DFT results

2H-MoS2, complex of a N atom occupying a S lattice site and a Ta atom occupying a Mo lattice site, 2H polytype, experimental lattice constants, charge state 0
functional: r²SCAN
atoms-in-molecules (AIM) charge of one sulfur atom 4.0 Å from the defect's center: -0.63 e
atoms-in-molecules (AIM) charge of one sulfur atom 4.1 Å from the defect's center: -0.63 e
atoms-in-molecules (AIM) charge of one molybdenum atom 4.1 Å from the defect's center: 1.26 e